Computed values

According to r2SCAN meta-GGA, CdO (No. 216) has an average volume of cadmium atoms by Bader partitioning of 17.7 Å³ and an average volume of oxygen atoms by Bader partitioning of 14.9 Å³.
According to r2SCAN meta-GGA, CuAuGa2S4 (I-4) has an average volume of copper atoms by Bader partitioning of 13.9 Å³, an average volume of gold atoms by Bader partitioning of 24.2 Å³, an average volume of gallium atoms by Bader partitioning of 12.5 Å³ and an average volume of sulfur atoms by Bader partitioning of 23.9 Å³.
According to r2SCAN meta-GGA, BaUO₂(PO₄)F (No. 14) has an average volume of barium atoms by Bader partitioning of 25.1 Å³, an average volume of uranium atoms by Bader partitioning of 14.4 Å³, an average volume of phosphorus atoms by Bader partitioning of 2.8 Å³, an average volume of oxygen atoms by Bader partitioning of 15.9 Å³ and an average volume of fluorine atoms by Bader partitioning of 13.7 Å³.
At the r2SCAN+U level, SrBiMnSbO6 (Pc) shows an average volume of strontium atoms by Bader partitioning of 16.1 Å³, an average volume of bismuth atoms by Bader partitioning of 17.9 Å³, an average volume of manganese atoms by Bader partitioning of 9.9 Å³, an average volume of antimony atoms by Bader partitioning of 9.0 Å³ and an average volume of oxygen atoms by Bader partitioning of 13.5 Å³.